Task: estimate the MACE-MPA-0 (machine-learned potential) result for half-Heusler MgPtSn.
Answer: bulk modulus 78 GPa

Q: What does hybrid DFT (HSE06) give for CsRb4CuSb2 [R-3m]?
A: The theoretical energy gap is 1.34 eV.

Q: What does B3PW91 give for Cl6Mg2Mn [C2/m, #12] (opposite spins on successive (001) layers)?
A: The maximum atom-resolved spin moment is 4.550 μB.

Q: What does hybrid DFT (HSE06) give for In2Mg3Pt2 [R-3m, #166]?
A: The atomic volume is 19.1 Å^3/atom.

Q: What does r2SCANh give for CdMoO6Te [P21212, #18]?
A: The theoretical energy gap is 4.17 eV.
As measured, CdMoO6Te (tetragonal, P-421m) has a band gap of 3.59 eV.

Q: What does DFT (r2SCAN) give for CoNi3Pt2Si6 [P4mm, #99] (+1% uniaxial strain parallel to [110])?
A: The density of states within about 0.4 eV of the Fermi energy is 0.253 states/eV per atom, the E(ε) − E(0) is 1.049 meV atom⁻¹ and the σ (uniaxial, tension positive) is 2.743 GPa.

Q: What does optB88-vdW give for LiNbOsSn [F-43m]?
A: The E_f is -0.32 eV/atom.

Q: What does hybrid DFT (HSE06) give for ordered Sn0.25Ge0.75Te [R-3m, #166] (remark: doubtful: it includes the strain energy of another functional's geometry)?
A: The E_f is -0.08 eV/atom.

Task: estimate the DFT (PBEsol) result for CuGeP2 [Pmm2].
Answer: density of states within about 0.4 eV of the Fermi energy 0.319 states/eV per atom and energy relative to the I-42d ordering -17.51 meV atom⁻¹

Q: What does optB86b-vdW give for Cu2SiTe3 [Imm2, #44] (pressurized to 2 GPa)?
A: The density of states within about 0.2 eV of the Fermi energy is 0.125 states/eV per atom.

Task: estimate the r2SCAN+D3(BJ) result for C7H6N4Se [P-1, #2].
Answer: theoretical density 1.905 g/cm³, average nearest-neighbor distance 1.235 angstrom, unit-cell edge length a 3.828 angstrom, lattice parameter b 8.350 angstrom, c-axis length 12.50 angstrom and average Se-site bond length (2 nearest neighbors) 1.842 angstrom

Task: estimate the DFT (PBEsol) result for Br2I4NbRb2 [I4/mmm, #139].
Answer: atomic volume 37.0 Å^3/atom